Calculated properties

When the V_Mo–O complex in MoP in #187 is calculated with RPBE on rescaled r2SCAN geometries (remark: not checked against measurements), the log10 of the vacancy concentration per host atom required to trap 50% of the O at 100 °C is -14.8, the log10 of the vacancy concentration per host atom required to trap 50% of the O at 400 °C is -8.7 and the log10 of the vacancy concentration per host atom required to trap 50% of the O at 800 °C is -5.8.

When a freestanding [0001]-oriented nanowire, 1.59 nm in diameter, of WC in #187 (54 atoms per repeat, as W27C27, 300 K, current along the wire) is calculated with RPBE on rescaled r2SCAN geometries (remark: not checked against measurements; functionals differ widely on its moments), the ballistic conductance Gb is 17.5 G₀, the Sharvin conductance per unit area is 0.672 ×10¹⁵ S/m², the area-normalized ballistic conductance relative to bulk is 2.94, the σ/σ_bulk (same constant τ) is 1.87 and the majority-spin ballistic conductance fraction G_maj/(G_maj + G_min) is 51 %.

We ran DFT (r2SCAN) on Co incorporated on the Ti sublattice in anatase TiO2 in #141 (net spin 2 μB at charge +1 and 1 μB at charge 0) (remark: the same atoms are lower as another defect; such barriers missed their lab check, and real ones can be far lower) and found that its Marcus activation energy for electron capture by the defect in charge state +1 is 0.66 eV.

We ran one-shot HSE06 on r2SCAN+rVV10 orbitals and geometries on a free-standing (-111) film of 6 cation layers cut from monoclinic (P21/c) HfO2 (with 2 H2O taken up on each face, doped with 1 Ti for Hf per 44 Å² cell, dopants in the second cation layer) (remark: the same calculation in r2SCAN+rVV10 missed its lab check) and found that its E_seg (vs. middle of the film, negative = favorable) is 0.001 eV per Ti.

We ran DD-r2SCAN on Cu on Ti's site in tetragonal SrTiO3 in I4/mcm (net spin 2 μB at charge -1 and 1 μB at charge -2) (remark: depends on the cell's size; may include a distortion of the host itself; such barriers missed their lab check, and real ones can be far lower) and found that its Marcus activation energy for electron capture by the defect in charge state -1 is 0.33 eV, its classical hole capture barrier at charge -2 from the configuration coordinate diagram is 0.13 eV and its nonradiative hole capture barrier in the Marcus approximation, charge state -2 before capture is 0.10 eV.

When the band of the Si-O stretch of OH bonded to Si (mixed with the motion of the slab's own bonds; one mode per cell) at the reacting site before the step O-SiH3* + H2O → O-SiH2(OH)* + H2 (earlier: SiH3(NiPr2) binds at O-H and loses NiPr2 as HNiPr2) on hydroxylated (101) face of α-cristobalite SiO2 with 4.9 OH nm⁻² present as single silanols (1.6 nm² cell) is calculated with r2SCAN+rVV10, the weight of the assigned motion in the band is 68 %.

We ran HSE06//r2SCAN+rVV10 on the reaction H(surface) + 1/2 I2(g) → I(surface) + 1/2 H2(g) on H-passivated 4H-SiC(000-1), one H per surface C, after H→I exchange of 6.1 atoms per nm² (0.98 nm² cell) (remark: r2SCAN+rVV10 missed its lab check on metals; on the hexagonally stacked one of this polytype's two terraces) and found that its mean differential reaction energy over the range from zero to this coverage is 1.06 eV.

We ran LAK on r2SCAN geometries on an O vacancy with one H 3.0 Å away (charge 0; as H on metal; the missing O was bonded to 2 Ga and 2 Zn; the metals nearest to the vacant site are Ga at 1.9 Å, Zn at 2.1 Å, Ga at 2.1 Å, Zn at 3.2 Å and Ga at 3.2 Å) in amorphous Ga-Zn oxide (Ga:Zn = 2:1) (remark: not checked against measurements; a learned potential made the glass; this form is never the stable one in HSE06) and found that its overall ESR hyperfine broadening from In, Ga and H nuclei (standard deviation σ) is 95.6 mT, its standard deviation of the full EPR spectrum due to In, Ga and H hyperfine splittings excluding the largest-contributing nucleus is 3.1 mT and its spin-density participation ratio normalised to a cell of about 170 atoms is 0.035.

When a Si dangling bond (backed by three Si, a centre of the Pb family) near the interface of SiO2/Si(001) (model 3) (0.9 Å into the Si from interface 1, total charge 0, reaction: Si-H + H′2 → Si-H′ + HH′) is calculated with RPBE (remark: one path at one site in one model; the same calculation in HSE06 missed its lab check), the ETS − EIS is 2.48 eV, the activation energy for the reverse reaction, Ea,r is 2.30 eV and the ΔE = E_final − E_initial is 0.18 eV.

When a Si vacancy near the interface of HfO2/SiO2 on Si(110) (4.4 Å into the Si from interface 1, the upper (110) face of Si against SiO2, at a site bonded to 4 Si) is calculated with hybrid DFT (HSE06) (remark: one site in one model; a nearby site is lower; a lower state of another sort isn't counted; this method missed its lab check), the charge transition level above the Si VBM for +1 → 0, at the fixed geometry of the initial charge state is 0.58 eV, the Franck-Condon shift in the final state of the +1 → 0 charge transition is 0.56 eV and the configuration-coordinate difference ΔQ between the +1 and 0 charge states is 9.5 amu^½ Å.

We ran RPBE on r2SCAN geometries on one impact of a neutral 25 eV Cl atom on F-passivated 2×1 Si(100) surface with each dimer atom capped by a single F (incident along the normal, on a line that passes 1.31 Å from Si 2.5 Å below the top and 0.63 Å from Si 3.9 Å below the top, slab at 0 K) (remark: not checked against measurements; not converged with the k-mesh; one trajectory, not a mean) and found that its energy of the relaxed slab containing the Cl, plus the ejecta at rest, minus that of the untouched slab and the free projectile is 3.08 eV.

When N incorporated on the O sublattice neighboring N incorporated on the O sublattice in hexagonal La2O3 (charge -1, spin 1/2, on the O site with 6 La at a mean 2.73 Å and the O site with 4 La at a mean 2.39 Å, about Cs symmetry, nucleus: N with 4 La at 2.34 to 2.39 Å, part of the defect, 3.12 Å from the atom with the most spin) is calculated with hybrid DFT (HSE06) (remark: this charge is never the stable one), the principal component of A(¹⁴N) with the smallest absolute value is 0.08 MHz, the ¹⁴N A-tensor eigenvalue of intermediate magnitude is 0.11 MHz, the ¹⁴N HFC tensor principal value of greatest magnitude is 8.75 MHz and the core contribution to A_iso(¹⁴N) is -2.95 MHz.

When the band of the bend of OH bonded to two Hf (the highest in wavenumber of 3 such; one mode per cell) at the reacting site after the step O-H* + HfBr4 → O-HfBr3* + HBr on hydroxyl-terminated monoclinic HfO2(-111) with 2.3 terminal and 2.3 bridged OH per nm² (1.3 nm² cell) is calculated with r2SCAN+rVV10 (remark: such values missed their lab check in r2SCAN+rVV10; the product may have lower forms), the harmonic vibrational wavenumber ν̃ is 1088 cm⁻¹ and the harmonic vibrational frequency upon H-to-D isotopic substitution is 789 cm⁻¹.

When a Ga atom (neighbours O at 1.86, 1.86 and 1.87 Å; H at 1.55 Å; nearest metal Ga at 3.23 Å; 1.55 Å from the defect) at an O vacancy holding one H (charge +1; as H on metal; the missing O was bonded to 1 In and 2 Ga; nearest metals Ga at 1.7 Å, In at 2.2 Å, Ga at 2.8 Å, Ga at 3.0 Å and Ga at 3.3 Å) in amorphous In-Ga oxide (In:Ga = 1:5) is calculated with LAK on r2SCAN geometries (remark: such values missed their lab check; a learned potential made the glass; includes a lasting rearrangement of the glass; the sign means little, as η is near 1), the ⁷¹Ga QCC (C_Q) is -28.0 MHz and the asymmetry parameter η of the electric field gradient tensor is 0.94.

When Na at the coincidence interface of Cu(111) with Ru(0001) (one solute atom per 0.72 nm², matched at 13:12 surface cells, rotated by 16.1°, Ru strained by -2.7% and -2.7%) is calculated with DFT (r2SCAN) (remark: not checked against measurements; an idealized interface, with no sites tried inside the Ru; the conductor would break within itself first), the E_seg^FS (solute on the Ru fracture surface vs. substitutional in bulk Cu, negative if bound) is -2.84 eV.

We ran hybrid DFT (HSE06) on Cr incorporated on the Al sublattice in ordered Ga0.75Al0.25P in #215 (an ordered alloy) (remark: less sure for a partly filled d or f shell; this method missed its lab check) and found that its charge-state transition level (+1/0) referenced to the VBM is 0.33 eV, its charge-state transition level (+1/0) under the CBM is 1.96 eV, its charge-state transition level (0/−1) referenced to the VBM is 1.13 eV and its charge-state transition level (0/−1) under the CBM is 1.15 eV.

When a substrate-free layer, 0.79 nm thick, parallel to the (10-10) plane of NbSi2 in #180 (11 atomic layers, both faces Si-terminated and cut 0.66 Å above the next Si layer, 300 K, current along [1-210]) is calculated with RPBE on rescaled r2SCAN geometries (remark: not checked against measurements), the ballistic conductance per unit width G/W is 2.51 G₀/nm, the Sharvin conductance per unit area is 0.246 ×10¹⁵ S/m², the area-normalized ballistic conductance relative to bulk is 0.695 and the σ/σ_bulk (same constant τ) is 0.484.

We ran G0W0@ωB97X-D3(BJ)//ωB97X-D3(BJ) on gaseous As(NMe2) (name: (dimethylamido)arsenic) (remark: not checked against measurements; a ground state's spin is unsure) and found that its EB of occupied level 13 (numbered from the HOMO, degenerate levels grouped) is 17.6 eV, its EB of occupied level 14 (numbered from the HOMO, degenerate levels grouped) is 18.4 eV, its EB of occupied level 15 (numbered from the HOMO, degenerate levels grouped) is 21.0 eV, its EB of occupied level 16 (numbered from the HOMO, degenerate levels grouped) is 21.3 eV, its EB of occupied level 17 (numbered from the HOMO, degenerate levels grouped) is 23.3 eV and its EB of occupied level 18 (numbered from the HOMO, degenerate levels grouped) is 28.0 eV.

We ran hybrid DFT (HSE06) on Be incorporated on the Zr sublattice in monoclinic ZrO2 (net spin 0 μB at charge 0 and 1 μB at charge -1, in a metastable form at charge -1) (remark: it has rearranged away from the named sites; the same atoms are lower as another defect; one charge is never the lowest (negative U)) and found that its configuration-coordinate difference ΔQ between the q = 0 and q = -1 equilibrium geometries is 6.39 amu^½ Å and its largest single-atom relaxation between charge states 0 and -1 is 0.89 angstrom.

We ran rev-vdW-DF2 on the surface reaction MoBr3_ads → MoBr2_ads + Br_ads on tetragonal MoSi2(110) terminated by both Mo and Si atoms (remark: this method puts whole depositions too far uphill) and found that its ΔrE for separately adsorbed species is 0.10 eV.

We ran DFT (r2SCAN) on Li on Zr's site in HfZrO4 in Cmmm and found that its nearest-neighbor Li-O distance (charge state +2) is 1.82 angstrom, its displacement of Li from the lattice site in charge state +2 is 1.29 angstrom, its nearest-neighbor Li-O distance (charge state +1) is 1.85 angstrom, its displacement of Li from the lattice site in charge state +1 is 1.03 angstrom, its nearest-neighbor Li-O distance (charge state -2) is 2.03 angstrom and its displacement of Li from the lattice site in charge state -2 is 0.12 angstrom.

We ran HSE06 on r2SCAN geometries on Ti on B's site at the perfect screw dislocation in BN in F-43m (Burgers vector 1/2⟨110⟩, line along ⟨110⟩, lowest core structure found, one defect per 10.2 Å of line) (remark: the same calculation in r2SCAN missed its lab check in Si) and found that its Eb to the dislocation (q = +1, Eb > 0 attractive) is 2.32 eV and its Eb to the dislocation (q = 0, Eb > 0 attractive) is 2.62 eV.

We ran r2SCAN+rVV10 on the reaction Si-O + CH3OH → Si-OCH3 + H-O of one molecule with one Si-O bond in organosilicate glass (SiCOH) in porous form (methyl:Si = 2:3, cell formula Si27C18O45H54) (at one 1.61 Å bond picked for a low transition state, with the attacked Si bonded to 4 O, and the leaving O to 2 Si at an angle of 148° to the bond, before the molecule comes) (remark: the glass is a bond-switching model) and found that its Bader atomic charge Q of the attacked silicon centre is 3.27 e and its net Bader charge on the departing O is -1.64 e.

We ran DFT (r2SCAN) on polar orthorhombic (Pca21) HfO2 with Y on 6.25% of the cation sites and compensating vacancies on 1.56% of the O sites ((001) film at -3% biaxial strain, one quasi-random Hf30Y2O63 cell, uniform polarization reversal through the tetragonal structure) (remark: not checked against measurements) and found that its transition-state energy for polarization switching, relative to the initial polar state is 70.9 meV per formula unit, its energy of the polarization-reversed state with respect to the starting state, for a fixed dopant arrangement is 22.0 meV per formula unit and its Ps along c (ΔP/2) is 56.0 μC/cm².

When the reaction AlH3Cl* → AlH2Cl* + H* on Al-terminated NiAl(100) is calculated with rev-vdW-DF2 (remark: this method missed its lab check), the activation barrier relative to the adsorbed reactant is 0.29 eV.

We ran hybrid DFT (HSE06) on N on O's site next to interstitial H in theta-Al2O3 in C2/m (charge -1, spin 1/2, on the O site with 3 Al at a mean 1.83 Å, about Cs symmetry, nucleus: O with 4 Al at 1.84 to 2.00 Å, 2.38 Å from the atom with the most spin, mean of 2 alike) (remark: this charge is never the stable one) and found that its a_iso(¹⁷O) is -56.2 MHz, its anisotropic ¹⁷O hyperfine coupling constant b (A∥ = a + 2b) is -3.99 MHz, its ¹⁷O quadrupolar coupling constant CQ is -0.73 MHz, its ηQ is 0.83, its atomic spin population (Voronoi partitioning) is 0.033 electrons and its net s-electron spin within the atom's projector augmented-wave sphere is 0.006 electrons.

When vanadium incorporated on the Ga sublattice in ZnInGaO4 in #160 (ordered model, charge +2, no free-carrier scattering, 1e20 defects/cm³) is calculated with HSE06 (partly with r2SCAN force constants) + T-matrix and Boltzmann transport (remark: the same calculation in r2SCAN missed its lab check on dopants that give free carriers; the real, disordered material conducts heat much less well), the ⟨τph-def⁻¹⟩ at 1.5 THz (mass difference only) is 0.036 ns⁻¹.

We ran transition-state theory on r2SCAN+rVV10 on the reaction As-Se + NH3 → As-NH2 + H-Se of one molecule with one As-Se bond in amorphous As2Se3 (at one 2.5 Å bond picked as typical, with the attacked As bonded to 3 Se, and the leaving Se to 2 As at an angle of 88° to the bond) (remark: not checked against measurements; a learned potential made the glass; the attacked bond doesn't fully break; no tunnelling or back reaction) and found that its lg A at 900 °C (prefactor A in s⁻¹, incl. ZPVE contribution) is 12.9.

When a lone Cl ad-atom on Ag(100) is calculated with transition-state theory on r2SCAN+rVV10 (remark: this method missed its lab check on barriers), the hop frequency per pathway in the easiest direction at 25 °C is 2.7e+09 s⁻¹, the hop frequency per pathway in the easiest direction at 100 °C is 9.2e+09 s⁻¹ and the hop frequency per pathway in the easiest direction at 250 °C is 3.7e+10 s⁻¹.

When In substituting for As near the interface between HfO2 and In-terminated InAs(001) (8.2 Å into the InAs from interface 1, the upper cation-terminated (001) face of InAs against HfO2, at a site bonded to 4 In) is calculated with HISS (remark: one site in one model; includes a wider rearrangement of the stack; not converged with the cell's size; the same calculation in HSE06 missed its lab check), the effective electron correlation energy, U_eff, of the defect in charge state +2 is 0.25 eV.

When a Ga atom (bonded to 4 O; to 5 O without the defect; 2.68 Å from the defect) at interstitial H (charge +1; as a hydroxyl; nearest metals Ga at 2.5 Å, In at 2.5 Å, Ga at 2.7 Å, In at 2.7 Å and Ga at 3.0 Å) in amorphous InGaO_x (In/Ga = 3/1) is calculated with LAK on r2SCAN geometries (remark: such values missed their lab check; a learned potential made the glass; includes a lasting rearrangement of the glass), the ⁷¹Ga QCC (C_Q) is 19.7 MHz.

We ran LAK on r2SCAN geometries on an O atom (bonded to 2 Ga; 2.85 Å from the defect) at an O vacancy holding one H (charge -1; as H on metal; the missing O was bonded to 3 Ga; nearest metals Ga at 1.7 Å, Ga at 1.7 Å, Ga at 1.7 Å, Ga at 3.5 Å and Ga at 3.7 Å) in amorphous In-Ga-Zn oxide (In:Ga:Zn = 1:4:1) (remark: such values missed their lab check; a learned potential made the glass; metals trap two of the electrons, and in HSE06 such forms are almost never as stable as charge +1) and found that its C_Q (e²qQ/h) of ¹⁷O is -5.49 MHz.